Simulation summary

- rhombohedral CSiSn2 [R3m, #160], under 4 GPa: r2SCAN+rVV10 computed VBM–CBM gap 0.00 eV
- Sn2S3Se [Imm2], -2.4% uniaxial strain along [100]: r2SCAN energy relative to the unstrained structure 3.829 meV atom⁻¹, uniaxial normal stress (compression negative) -2.087 GPa